Computed values

At the PBEsol level, AlB2-type MoB2 shows a density of states within about 0.4 eV of the Fermi energy of 0.478 states/eV per atom.

At the PBEsol level, Mg3Hf2 (R-3m) shows a cell volume per atom of 22.2 Å3/atom.